First-principles data

Crystal; Symmetry; Case; Theory; Remark; Result; measured
SnPtS4; #10; neutral sulfur on the platinum site (SPt), 24-atom supercell, -2.25% in-plane biaxial strain, (001)-oriented (hexagonal parent {10-10}); rev-vdW-DF2; -; "calculated maximum gap around the Fermi energy 0.675 eV; calculated E_gap (HOMO-LUMO) 0.675 eV"; -
Ba2LaNbO6; C2/m; -; HSE06@PBE; -; calculated Eg 5.04 eV; -
α-quartz SiO2; P3121; (0001) surface, 5.5 Å film; DFT-PBE; -; surface energy γ 2.21 J m⁻²; SiO2 (quartz, P3121): mean surface energy = 0.78 J/m² (powder)
InAlO3; #161; -; MACE-MPA-0+D3(BJ) (machine-learned potential); -; "shear modulus (VRH average) 95.71 GPa; Young's modulus (Voigt–Reuss–Hill average) 242.5 GPa; elastic stiffness constant C11 360.5 GPa; elastic stiffness constant C12 156.6 GPa; elastic stiffness constant C13 90.46 GPa; elastic stiffness constant C33 228.6 GPa"; -
chalcopyrite ZnGeP2; #122; neutral zinc on the phosphorus site (ZnP), calculated in a cell of 32 atoms; vdW-DF; -; calculated E_gap (HOMO-LUMO) 0.000 eV; -
Sc3YAl2N6; #25; oxygen atom occupying a nitrogen lattice site (ON) (site 3 of 6), x_O = 16.7%; DFT (r2SCAN); -; "unit-cell parameter a 3.095 Å; unit-cell edge length b 4.527 Å; unit-cell parameter c 9.413 Å; average distance from the dopant site to its 6 nearest neighbors 2.250 Å; ΔV_atom/V_atom -0.612 %"; -
t-ZrO2; -; (100) surface plane, 10.9 Å thin film; r2SCAN+rVV10; doubtful: the cells may differ in a second way, such as a distortion that only some of them made, so their differences needn't come from the stated change; E_vac − E_CBM 2.19 eV; ZrO2 (phase not stated): electron affinity = 2.07 eV
ordered Si0.5Ge0.5C; #115; -; DFT-PBEsol; -; "calculated maximum gap around the Fermi energy 1.340 eV; calculated E_gap (HOMO-LUMO) 1.340 eV"; -
zinc-blende SnC; #216; (110) surface plane, 7.1-Å-thick slab passivated with hydrogen; HSE06+D3(BJ); -; calculated smallest direct gap 3.012 eV; -
Sn2GeSiO8; #6; neutral tin on the germanium site (SnGe), calculated in a cell of 48 atoms; DFT-PBEsol; -; "mean outward displacement of first-shell atoms from the defect site 0.117 Å; largest displacement of a host atom 0.129 Å"; -
Zr3S4Se2; -; neutral selenium vacancy (VSe) in a sheet, calculated in a cell of 27 atoms; DFT (LDA); -; work function 5.36 eV; -
NbCu; #194; -; PET-OMat-S (machine-learned potential); -; cell volume per atom 16.7 Å3/atom; -
MoSSe; #186; bismuth atom occupying a sulfur lattice site (BiS), 1-in-8 replacement; PBE+D3(BJ); -; "unit-cell parameter a 3.223 Å; unit-cell parameter c 12.77 Å; average distance from the dopant site to its 3 nearest neighbors 2.848 Å; ΔV_atom/V_atom 3.851 %"; -
In3P2As; I-4m2; neutral As-on-In antisite (next to 4 P), 30-atom cell, from the pure elements; r2SCAN+D3(BJ); doubtful: it includes the strain energy of another functional's geometry; defect formation energy 2.23 eV; -
In3As2Sb; #156; (11-20) surface plane, 4.4 Å thin film; DFT-PBE; doubtful: it includes the strain energy of another functional's geometry; surface energy γ 0.34 J m⁻²; -
Hf3CrN4; #123; -; PET-OMat-S (machine-learned potential); -; cell volume per atom 11.1 Å3/atom; -
HgMg3S2Te2; #1; -; DFT-PBEsol; doubtful; hole effective mass (harmonic mean over directions) 0.322 m_0; -
ordered Mg0.8Zn0.2O; #12; (100) surface plane, 4.3 Å thin film; WC; -; E_vac − E_VBM 4.13 eV; -
SnSiO4; I41/a; -; DFT-PBE; -; "crystallographic density Dx 5.755 g/cm^3; average nearest-neighbor distance ⟨dNN⟩ 1.742 Å; unit-cell parameter a 4.710 Å; unit-cell parameter c 10.97 Å; Si–neighbour distance averaged over the 4 closest atoms 1.670 Å"; -
ordered Mg0.5Zn0.5O; #160; (11-20) surface plane, 8.1 Å thin film; BLYP; -; E_vac − E_CBM 3.32 eV; -
In6Te3Se2S; -; sheet; HSE06@PBE; -; calculated Eg 2.03 eV; -
β-Si3N4; -; carbon atom occupying a nitrogen lattice site (CN) (site 2 of 2), x_C = 6.25%; DFT-PBEsol; -; "total spin magnetic moment of the cell 1 μ_B; maximum atom-resolved spin moment 0.373 μ_B"; -
TiSe; #62; (100) surface plane, 12.8 Å thin film; DFT-PBE; -; electronic DOS in a window of about ±0.2 eV centered on the Fermi energy 0.944 states/eV per atom; -
C11b MoSi2; -; -; DFT-PBE; -; formation energy -0.49 eV atom⁻¹; formation enthalpy = -134 kJ/mol (298 K)